Calculated properties

| Formula | Space group | Case | Theory | Remark | Surface energy per unit area [J/m2] | expt. |
|---|---|---|---|---|---|---|
| monoclinic Au5CuSn6 | #12 | (100) slab, 13.2 Å thick film | MACE-MPA-0 (machine-learned potential) | - | 0.54 | - |
| tetragonal AgCuAl2 | #99 | (110) slab, 4.0 Å thick film | PET-OMat-S (machine-learned potential) | - | 1.01 | - |
| Sn3SeTe2 | C2/m | (010) surface, 19.7 Å film | MACE-MPA-0 (machine-learned potential) | - | 0.24 | - |
| rock-salt LiCl | Fm-3m | (110) surface, 3.6 Å film | SevenNet-0+D3(BJ) (machine-learned potential) | - | 0.44 | - |
| monoclinic InGaAs2 | #8 | (010) slab, 10.4 Å thick film | DFT-PBEsol | - | 0.59 | - |
| rhombohedral CuNbO3 | #167 | (11-20) slab, 10.3 Å thick film | MACE-MPA-0 (machine-learned potential) | - | 0.43 | - |
| beta-Li5AlO4 | - | (010) slab, 6.4 Å thick film | DFT-PBEsol | - | 1.03 | - |
| orthorhombic Hg4ZnTe5 | #44 | (100) slab, 4.5 Å thick film | DFT-PBE | doubtful: it includes the strain energy of another functional's geometry | 0.06 | - |
| Zn5S4Te | I-4m2 | (100) surface, 7.8 Å film | DFT-PBE | doubtful: it includes the strain energy of another functional's geometry | 0.32 | - |
| tetragonal ZrGa3 | #139 | (100) slab, 3.9 Å thick film | DFT-PBE | - | 1.41 | - |
| orthorhombic CrTiHfN3 | #44 | (010) slab, 8.6 Å thick film | optB88-vdW | doubtful: it includes the strain energy of another functional's geometry | 1.47 | - |
| CuPt-ordered GaAlAs2 | R3m | (11-20) surface, 8.0 Å film | PET-OMat-S (machine-learned potential) | - | 0.63 | - |
| face-centered cubic Ir | - | (110) slab, 4.1 Å thick film | DFT-PBEsol | - | 3.32 | - |
| monoclinic Ge5SSe2Te2 | #8 | (010) slab, 4.0 Å thick film | DFT (LDA) | doubtful: it includes the strain energy of another functional's geometry | 0.43 | - |
| tetragonal LuNi2B2C | #139 | (100) slab, 6.9 Å thick film | DFT-PBE | - | 2.23 | - |
| W2MoSi6 | Fmmm | (010) surface, 11.8 Å film | MACE-MPA-0 (machine-learned potential) | - | 2.24 | - |
| MnFe6 | C2/m | (100) surface, 10.1 Å film | DFT-r2SCAN | doubtful: it includes the strain energy of another functional's geometry | 2.33 | - |
| tetragonal Sr3Hg2 | #127 | (100) slab, 9.1 Å thick film | MACE-MPA-0 (machine-learned potential) | - | 0.42 | - |
| orthorhombic TaWMo2 | #35 | (010) slab, 9.1 Å thick film | DFT-r2SCAN | - | 3.04 | - |
| orthorhombic ScCoSi | #62 | (010) slab, 6.0 Å thick film | DFT-r2SCAN | doubtful: it includes the strain energy of another functional's geometry | 2.22 | - |
| monoclinic Ta2WMo2 | #12 | (100) slab, 13.0 Å thick film | PET-OMAD-S (machine-learned potential) | - | 3.11 | - |
| orthorhombic NiSi | #59 | (010) slab, 8.1 Å thick film | DFT-r2SCAN | - | 1.76 | - |
| Si2CGe | R3m | (11-20) surface, 7.1 Å film | PET-OMat-S (machine-learned potential) | - | 1.09 | - |
| trigonal PbZnSSe | #156 | (11-20) slab, 5.9 Å thick film | DFT-PBEsol | doubtful: it includes the strain energy of another functional's geometry | 0.36 | - |
| monoclinic Li3GaAl2O6 | #12 | (100) slab, 4.3 Å thick film | DFT-PBEsol | - | 2.02 | - |
| B2 FeCo | #221 | (110) slab, 5.9 Å thick film | EAM (force field) | - | 1.76 | - |
| monoclinic Pt3Se4Te2 | #12 | (010) slab, 7.7 Å thick film | DFT (LDA) | doubtful: it includes the strain energy of another functional's geometry | 1.01 | - |
| B20 RuGe | #198 | (001) slab, 4.8 Å thick film | DFT-PBE | doubtful: it includes the strain energy of another functional's geometry | 1.18 | - |
| trigonal TaWMoP3 | #156 | (11-20) slab, 4.8 Å thick film | DFT-PBEsol | - | 2.49 | - |
| ZrRuP | Pnma | (010) surface, 7.7 Å film | DFT-r2SCAN | doubtful: it includes the strain energy of another functional's geometry | 2.43 | - |
| wurtzite InP | - | (11-20) slab, 6.3 Å thick film | PET-OMAD-S (machine-learned potential) | - | 0.67 | InP (F-43m): surface energy 0.86 J/m² ((110) face, fracture surface energy) |
| TiPtSi2 | Pmn21 | (100) surface, 8.0 Å film | DFT-PBEsol | - | 1.30 | - |